We ran optPBE-vdW on the (001) surface of NpAs (Fm-3m) (5.7 Å film) and found that its work function is 4.19 eV.